Simulation summary

| Formula | System | Method | Remark | Result |
|---|---|---|---|---|
| pristine Co(0001) | surface Co atom (bonded to 9 Co, and to N of the adsorbate; 0.2 Å above the adsorbate-free surface's top heavy atom) beside reacted SiMe3(NHSiMe3) (split into C5H16NSi2 (on Co) and CH3 (on Co)), coverage 0.68 per nm² | PBEsol ΔSCF on r²SCAN+rVV10 geometries | its lab check passed, but had no case like this; its calibration, in a metal, may not carry over; other products may be lower; about the mean of a spin-split line | core-level Co 2p3/2 binding energy (from the Fermi level, calibrated to one measured line) 778.22 eV |
| Br at one outermost-plane N site of the N-terminated ε-TaN(10-11) slab | Br relaxes off the site | r²SCAN+rVV10 on rescaled rev-vdW-DF2 geometries | the same calculation in rev-vdW-DF2 missed its lab check on pure metals | substitution energy (Br taken from gaseous HBr minus ½ H2, N returned to gaseous NH3 minus 3/2 H2) -0.29 eV; segregation energy (from the like site 4.8 Å deep, negative if this site is favored) -8.17 eV |
| SiH3(NMe2) adsorbed on bare monoclinic ZrO2(001) | coverage 0.93 per nm², reacted: split into SiC2H8N (on O and Zr) and H (on Zr), 1 Si-H bond opened | r²SCAN+rVV10 | not checked against measurements; the surface is metastable, as it has a lower form; other products may be lower | reactive adsorption energy from the gas (negative if exothermic) -2.77 eV |
| trigonal YOF | K substitutional on Y | r²SCAN | this charge state isn't settled | Bader charge of the K atom (defect charge +3) 0.87 e |
| the reaction CH3CHCH2N(CH3)CH3* → CH3CHCHN(CH3)CH3* + H* on Al/Cu-terminated θ-CuAl2(101) | - | RPBE//rev-vdW-DF2 | - | activation barrier from the adsorbed reactant 0.92 eV |
| bare β-Si3N4(0001) | reaction SiH2(NEt2)2 → SiH2(NEt2)* + NEt2* (dissociative adsorption), 1.50 nm² cell | r²SCAN+rVV10 | not checked against measurements; that state lies past the path's highest saddle | adsorption energy before reaction (negative if bound) -4.59 eV |
| gas-phase reaction Hf(OMe)3(OSiMe3) → Hf(OMe)3 + OSiMe3 | - | a collision-limit estimate on CCSD(T)//PBE0-D3(BJ) | not checked against measurements | log10 of an upper bound on the high-pressure rate constant in s⁻¹ (200 °C) -43.9; log10 of an upper bound on the high-pressure rate constant in s⁻¹ (300 °C) -32.6; log10 of an upper bound on the high-pressure rate constant in s⁻¹ (400 °C) -24.7 |
| aqueous conversion of [Hg(SO4)(OH)(H2O)2]⁻ (distorted seesaw, singlet, ligand bound by 1 sulfuryl O) to [Hg(SO4)(OH)]⁻ (linear, singlet, ligand bound by 1 sulfuryl O) | balanced by liquid water; ligand, in any protonation state: sulfate | LC-ωPBE-D3(BJ)/SMD//B3LYP-D4 with no outer waters | not checked against measurements | standard Gibbs energy change at 25 °C -15.8 kJ/mol |